Relaxed structures from a DFT study of the gas-phase oxidative addition Rh(C2H4)Cp + Cl2 → Rh(C2H4)CpCl2

They can include metastable forms and fragments. Learned potentials proposed many of the starting structures.

A free molecule (7 C, 2 Cl, 9 H and 1 Rh atoms, singlet), relaxed in ωB97X-D3(BJ):
19
pbc="F F F"
Rh 0.09 0.115 -0.54
C -0.003 2.308 -0.122
H 0.014 2.745 -1.122
H 0.85 2.53 0.524
C -1.158 1.75 0.378
H -1.25 1.525 1.444
H -2.075 1.744 -0.215
C 1.498 -1.205 0.452
H 2.563 -0.979 0.454
C 0.549 -0.768 1.402
H 0.762 -0.181 2.295
C -0.759 -1.215 0.965
H -1.703 -1.052 1.482
C -0.586 -1.951 -0.238
H -1.387 -2.362 -0.851
C 0.793 -1.91 -0.595
H 1.239 -2.33 -1.495
Cl 1.877 0.871 -1.855
Cl -1.316 0.366 -2.364
